With r2SCAN on HSE06 geometries, we obtain for Sb on Si's site in α-quartz SiO2 in P3221 (charge 0, spin 1/2, about C1 symmetry, nucleus: O with 1 Si at 1.62 Å and 1 Sb at 1.97 Å, 1.97 Å from the atom with the most spin) a quadrupole coupling eQVzz/h of ¹⁷O of -4.76 MHz and a net spin on the atom (in its Voronoi cell) of 0.234 electrons.